Simulation summary

Compound & Symmetry & System & Theory & Remark & Result \\
\hline
Hf2N2S & Immm, orthorhombic & - & sX-LDA & - & theoretical Eg (direct) 2.690 eV \\
Rb2MgI4 & I4/mmm, tetragonal & - & MACE-MPA-0 (machine-learned potential) & - & volume per atom 45.5 Å³ per atom \\
AlAsO4 & Cmmm & - & PBEsol & - & static relative permittivity 11.9 \\
Al2PAsO8 & Cmmm, orthorhombic & - & TASK & - & mh* (harmonic average over directions) 1.334 mₑ \\
SnWSe2Te2 & P3m1, trigonal & - & r2SCAN+rVV10 & - & theoretical band gap Eg 0.00 eV \\
Pb2Sb2O7 & C2/m, monoclinic & - & HSE06 & - & wavenumber of the lowest-lying optical phonon at the Brillouin zone centre (negative if imaginary) 48.64 cm-1 \\
CaZnAgIn & F-43m & - & PET-OMAD-S (machine-learned potential) & - & vL (polycrystal) 3.510 km/s; transverse wave speed cT in a polycrystalline solid 1.753 km/s; θD^el 215.0 K \\
Ag2Rh5 & I4/mmm, tetragonal & - & PBEsol & - & D(E) averaged from about 0.2 eV below to about 0.2 eV above EF 1.147 states/eV per atom \\
Ni2CuAl & P4/mmm, tetragonal & - & PBEsol & - & θD^el 511.1 K \\
Cd3ZnTe2S2 & Pmm2, orthorhombic & - & HSE06 & - & crystal density 5.252 g/cm3; average nearest-neighbor distance 2.553 Å; unit-cell edge length a 4.342 Å; b-axis length 8.608 Å; unit cell dimension c 6.107 Å; average nearest-neighbor distance around S (CN = 4) 2.546 Å \\
WV2Ru5 & Fmm2, orthorhombic & - & r2SCAN & - & crystal density 11.87 g/cm3; average nearest-neighbor distance 2.542 Å; unit-cell edge length a 5.551 Å; b-axis length 8.661 Å; unit cell dimension c 9.212 Å; average V-site bond length (12 nearest neighbors) 2.705 Å \\
rock-salt ScP & Fm-3m, cubic & - & r2SCAN & - & bulk modulus 102 GPa \\
LiCuHfBr6 & R3, rhombohedral & +1.5% [1-100]/[0001] shear strain & r2SCAN+D3(BJ)-ATM & - & energy difference ΔE with respect to the unstrained lattice 0.097 meV per atom; shearing stress (τ) 0.076 GPa \\
Ca2STe & R3m, rhombohedral & - & PBEsol & - & formation enthalpy -1.57 eV atom⁻¹ \\
Ta2InC & P6_3/mmc, hexagonal & - & r2SCAN & - & wavenumber of the lowest-lying optical phonon at the Brillouin zone centre (negative if imaginary) 54.23 cm-1 \\
Ti2Pd3 & C2/m & - & HSE06 & doubtful: it relaxed to a cell whose proportions differ from the given one's by over 8% & D(E) averaged from about 0.2 eV below to about 0.2 eV above EF 0.461 states/eV per atom \\